W3MoS4Te4 (P3m1), -1% biaxial strain in the (0001) plane / rVV10 (remark: without LO-TO splitting) / top zone-centre optical mode: 396 1/cm
monoclinic Cu2CdSnSeSTe2 (Cm) / r2SCAN (remark: without LO-TO splitting) / top zone-centre optical mode: 290 1/cm